DFT results

According to RPBE on rescaled rev-vdW-DF2 geometries, H diffusion into the Si-terminated C49-TiSi₂(021) surface (axes a < c < b, the most weakly bound atom of an adsorbed layer of 9.8 H atoms/nm² (8 per cell), with the others left on the surface, from its most stable site on the surface to that up to 2.37 Å deep) (remark: not checked against measurements; the real surface would probably be partly covered by its own adatoms) has an overall barrier (without zero-point energy) of 1.12 eV.
According to HSE06-D3(BJ)//r2SCAN+rVV10, the reaction Fe(hfac)3* + 3 H* (on O) → Fe vacancy holding 3 H + Fe(hfac)3(g) at a top Fe atom (originally bonded to 5 O) on bare α-Fe2O3(01-12) (1.35 nm² cell) (remark: not checked against measurements; a state may be metastable; another spin state is close in energy; crowded by its periodic images) has a desorption energy of the etch product of 3.04 eV.
According to DFT-HSE06, Sn on P's site in zinc-blende GaP [F-43m] (charge +1, spin 1, about C3v symmetry, nucleus: P with 4 Ga at 2.34 to 2.38 Å, 3.88 Å from the atom with the most spin, mean of 6 alike) (remark: the ground state is unsure; the isotropic part lacks core polarization) has an isotropic ³¹P hyperfine coupling a of 19.9 MHz and an axial ³¹P hyperfine coupling b (A∥ = a + 2b) of 13.1 MHz.
At the PBEsol + non-self-consistent spin-orbit coupling on rescaled r2SCAN geometries level, a freestanding (0001) thin film (t = 3.02 nm) of molybdenum monophosphide [P6̄m2] (19 atomic layers, Mo-terminated on both sides, ordered N adlayer of 5.5 atoms/nm² on the top surface, T = 300 K, transport along [112̄0]) (remark: not checked against measurements) shows a ballistic conductance per width of 19.9 G₀/nm, a ballistic conductance per cross-sectional area of 0.515 ×10¹⁵ S/m², a ratio to the bulk's ballistic conductance per area of 0.820, a ratio to the bulk's conductivity (at the same constant relaxation time) of 0.527 and a ratio to the clean film's ballistic conductance (along the same crystal direction) of 0.835.
At the DFT-r2SCAN level, an O atom (bonded to 2 In and 2 Zn; 2.88 Å from the defect) at an O vacancy with one H 2.6 Å away (charge -1; as H on metal; the missing O was bonded to 2 In and 2 Zn; the metals nearest to the vacant site are In at 1.6 Å, In at 1.9 Å, Zn at 2.6 Å, Zn at 2.7 Å and Zn at 2.9 Å) in In-Ga-Zn oxide (amorphous, 5:1:6 metal atomic ratio) (remark: such values missed their lab check; a learned potential made the glass; it may ionize in a larger cell; metals trap two of the electrons, and in HSE06 such forms are almost never as stable as charge +1) shows a quadrupole coupling C_Q of ¹⁷O of 1.59 MHz and a field-gradient asymmetry η of 0.59.
At the RPBE level, a threefold-coordinated Ge atom with one dangling bond and three O neighbours, near the interface between GeO₂ and Ge(001) (3.7 Å into the amorphous GeO2 from interface 2, total charge 0, reaction: Ge-H + NH3 → Ge-NH2 + H2) (remark: one path at one site in one model; the bonds that change differ from those named; the products have a lower arrangement; not checked against measurements) shows a reaction energy (final less initial state) of 0.37 eV.
At the PBEsol at r2SCAN's lattice level, N incorporated on the O sublattice in cubic diindium trioxide (defect charge +3, C1 point symmetry) shows a bond length N-O (at the defect) of 1.270 Å.
At the DFT-r2SCAN level, As incorporated on the Al sublattice in corundum (aluminum(III) oxide) (total magnetic moment 1 μB for q = -3 and 0 μB for q = -4, metastable configuration at q = -4) (remark: one charge is never the lowest (negative U); an unsure charge correction; such values missed their lab check) shows an emission width at 0 K (hole capture at charge -4) of 0.69 eV.
At the r2SCAN with HSE06 band edges level, Co incorporated on the Hf sublattice in t-hafnium(IV) oxide (remark: this method missed its lab check on levels) shows a zero phonon line (electron capture at charge -1) of 4.02 eV, a relaxation energy (electron capture at charge -1) of 1.11 eV, a mean phonon energy (electron capture at charge -1) of 58 meV, a lower bound on the Huang Rhys factor (electron capture at charge -1) of 19.2, a classical barrier to nonradiative capture (electron capture at charge -1) of 1.89 eV and an emission width at 300 K (electron capture at charge -1) of 0.67 eV.
According to HSE06+D3(BJ), W at the Hf site near the interface of a-HfO₂ on ML WSe₂ (1.8 Å into the amorphous HfO2 from interface 1, at a site bonded to 5 O, Fermi level at the VBM of monolayer WSe2, against bcc W and hcp Hf) (remark: one site in one model; includes a wider rearrangement of the stack; a hybrid's energy for a metal is a doubtful reference; not checked against measurements) has a formation energy (charge +2) of 4.19 eV and a formation energy (charge +1) of 4.68 eV.
According to DFT-r2SCAN, an O atom (bonded to 2 In and 2 Zn; 3.35 Å from the defect) at an O vacancy (charge 0; the missing O was bonded to 1 In, 1 Ga and 2 Zn; nearest metals Ga at 1.6 Å, Zn at 1.7 Å, In at 2.1 Å, Zn at 2.6 Å and Ga at 3.3 Å) in amorphous In-Ga-Zn oxide (In:Ga:Zn = 1:1:4) (remark: such values missed their lab check; a learned potential made the glass; the sign means little, as η is near 1) has a quadrupole coupling C_Q of ¹⁷O of 2.23 MHz and a field-gradient asymmetry η of 0.99.
At the DFT-HSE06 level, Al-substituted polar orthorhombic Hf₀.₂₅Zr₀.₇₅O₂ with Al on 6.25% of cation sites and 1.56% of the O sites vacant to compensate it (at zero stress, single quasirandom Zr₂₃Hf₇Al₂O₆₃ supercell without domain walls, tensor axes: 1 long axis, 3 along P (P = 0 in fluorite)) (remark: not checked against measurements) shows an elastic constant C11 of 296 GPa, an elastic constant C22 of 395 GPa, an elastic constant C33 of 402 GPa, an elastic constant C23 of 133 GPa, an elastic constant C13 of 86 GPa and an elastic constant C12 of 117 GPa.